copper indium sulfide (space group R3m)
functional: r2SCAN
density of states at the Fermi energy: 0.089 per eV per atom

Ta$_3$Nb$_4$Mo$_4$ (space group C2/m)
functional: r2SCAN
density of states at the Fermi energy: 0.86 per eV per atom

LaNi$_3$ZnAl (space group P2/m)
functional: r2SCAN
density of states at the Fermi energy: 0.66 per eV per atom

Ti3S (space group P42/n)
functional: r2SCAN
density of states at the Fermi energy: 0.71 per eV per atom

Sr$_2$Zn$_3$In (space group Fmmm)
functional: r2SCAN
density of states at the Fermi energy: 0.68 per eV per atom

Li12Mg3Si4 (space group I-43d)
functional: r2SCAN
density of states at the Fermi energy: 0.084 per eV per atom

CoIr$_6$Zn (space group C2/m)
functional: r2SCAN
density of states at the Fermi energy: 0.65 per eV per atom

Ho$_5$S$_7$ (space group C2/m)
functional: r2SCAN
density of states at the Fermi energy: 0.11 per eV per atom